Simulation summary

## SrRh2P2 (space group I4/mmm), (001) surface, ending in half a plane of Sr over P
r2SCAN results
work function: 1.64 eV

## Sc₂Co₃Ir (0001) surface (space group R3̄m), terminated by half a plane of Ir over Sc
r2SCAN results
tensile surface stress averaged over directions: 2.7 N/m

## SrCo₂Ge₂ (space group I4/mmm), dilute Ba impurity
r2SCAN results
remark: it replaces Sr; with a chemical potential of -1.39 eV for the replaced atom
heat of solution from its element: -0.95 eV

## CaMg₂Pt (100) surface (space group Pnma), terminated by Ca over Pt
r2SCAN results
surface energy: 1.11 J/m2

## Pd7Se4 (space group P21212), (100) surface, ending in Pd over Se
r2SCAN results
outer atoms move out from slab middle (Pd): -0.30 Å

## tetragonal WO₃ (001) surface (space group P4/nmm), terminated by half a plane of O over W
r2SCAN results
tensile surface stress averaged over directions: 2.4 N/m

## celestine (SrSO₄), O vacancy defect (VO), Wyckoff 8d, x = 0.08, y = 0.02, z = 0.81
HSE06 results
remark: further charges may be stable
transition level above valence band (+2/0): 2.41 eV
transition level below conduction band (+2/0): 5.68 eV

## half-Heusler ScAuSn (space group F4̄3m), Cr at the Sc position (CrSc), in the growth limit that most favours this defect
r2SCAN with HSE06 band edges results
formation energy with Fermi level in mid gap: 0.75 eV

## LaZnSbO (space group P4/nmm), O on Sb's site
r2SCAN with HSE06 band edges results
transition level above valence band (0/-1): 0.01 eV
transition level below conduction band (0/-1): 0.57 eV

## KNH2 (space group P21/m), (001) surface, ending in 2 H over N
r2SCAN+rVV10 results
tensile surface stress averaged over directions: 0.1 N/m

## PdTiO₄ (space group I4₁md), F at the O position (FO), 8b (0, 0.3, 0.5)
HSE06 results
remark: further charges may be stable
transition level above valence band (+1/0): 1.55 eV
transition level below conduction band (+1/0): 0.61 eV

## NiSi3P2 (space group P1), (102) surface, ending in 3 Si over Si and, on the other side, ending in Si over 2 P
r2SCAN results
mean surface energy: 1.18 J/m²
mean tensile surface stress averaged over directions: 0.2 N/m